Simulation summary

Task: estimate the DD-PBE0 on HSE06 geometries result for a vacancy on the O sublattice (V_O) in theta-Al₂O₃ (charge +1, spin 1/2, on the O site with 3 Al at a mean 1.83 Å, about Cs symmetry, nucleus: Al with 5 O at 1.84 to 1.97 Å, 3.43 Å from the atom with the most spin, mean of 2 alike) (remark: this charge is never the stable one; the isotropic part lacks core polarization).
Answer: isotropic ²⁷Al hyperfine coupling a 39.6 MHz and axial ²⁷Al hyperfine coupling b (A∥ = a + 2b) 5.79 MHz